{"compound": "CrNbTe4", "space_group": "Cmmm", "method": "DFT-PBEsol", "remark": "doubtful", "c-axis length [Å]": 3.771}
{"compound": "rhombohedral Sc₂InGaO₆", "space_group": "R3", "system": "biaxial ε∥ = +1%, (112̄0) plane", "method": "DFT-PBEsol", "c-axis length [Å]": 14.12, "crystal density [g/cm³]": 5.382, "nearest-neighbor distance averaged over all atoms [Å]": 2.018, "distance from oxygen to the closest atom in its first coordination shell [Å]": 1.957, "distance from O to its farthest first-shell neighbor [Å]": 2.279, "lattice strain perpendicular to the (112̄0) planes [%]": -0.893}
{"compound": "tetragonal Zr₃GeO₈", "space_group": "I4̄2m", "system": "ε_[100] = +1%, uniaxial", "method": "DFT-PBE", "c-axis length [Å]": 10.54, "crystal density [g/cm³]": 5.852, "nearest-neighbor distance averaged over all atoms [Å]": 1.963, "distance from zirconium to the closest atom in its first coordination shell [Å]": 2.053, "distance from Zr to its farthest first-shell neighbor [Å]": 2.236, "experiment": "unstrained Zr3GeO8 (I-42m): a = 5.005, c = 10.55 Å (neutron diffraction)"}
{"compound": "hexagonal W₂MoC₃", "space_group": "P6̄m2", "system": "ε_[112̄0] = -1%, uniaxial", "method": "DFT (r2SCAN)", "c-axis length [Å]": 8.513, "crystal density [g/cm³]": 13.33, "nearest-neighbor distance averaged over all atoms [Å]": 2.194, "distance from molybdenum to the closest atom in its first coordination shell [Å]": 2.193, "distance from Mo to its farthest first-shell neighbor [Å]": 2.201, "average transverse strain [%]": 0.214}